Simulation summary

Q: What does PBEsol give for a (11-20) slab of CoIrMn₂Ge₂ [P-6m2] (8.3 Å film)?
A: The surface energy is 1.69 J m-2.

Q: What does PET-MAD-S 1.6+D3(BJ) (machine-learned potential) give for a Pb dopant on a Ga site in GaSb (1 in 16)?
A: The substitution energy E_sub is 1.10 eV.

Task: estimate the PET-OMat-S (machine-learned potential) result for a (001) slab of pyrite-type CuS₂ (8.6 Å film).
Answer: surface energy 0.15 J m-2

Q: What does vdW-DF give for the (0001) surface of β-Sn3N4 [P63/m] (6.9 Å film) (remark: doubtful: it includes the strain energy of another functional's geometry)?
A: The surface energy is 1.40 J m-2.

Q: What does LDA give for the (110) surface of TaNb [Pm-3m] (13.9 Å film) (remark: doubtful: it includes the strain energy of another functional's geometry)?
A: The surface energy is 2.52 J m-2.

Task: estimate the PBE result for the (11-20) surface of Cr2AsSb [P-6m2] (3.8 Å film).
Answer: vacuum work function 4.99 eV

Q: What does r²SCAN+rVV10 give for a neutral missing Hf atom in NbTaHfC₃ [P3m1] (24-atom cell, from the pure elements) (remark: doubtful: it includes the strain energy of another functional's geometry)?
A: The formation energy E_f is 6.72 eV.

Q: What does PBE give for Al₂Ga₂InAs₅ [Cm]?
A: The formation energy is -0.37 eV per atom.

Task: estimate the PBEsol result for a S dopant on a Cl site in a sheet of ZrNCl (1 in 8).
Answer: substitution energy E_sub 2.92 eV

Task: estimate the PBE+D3(BJ) result for MgGeAsP [I2₁2₁2₁].
Answer: hole eff. mass (directional harmonic avg.) 0.199 m₀

Q: What does r2SCAN give for a Hf dopant on a Nb site in NbTaP₄ [Cm] (1 in 6)?
A: The substitution energy E_sub is -0.01 eV.

Q: What does SevenNet-0 (machine-learned potential) give for HgMgSeTe [R3m]?
A: The average volume per atom is 32.2 Å^3/atom.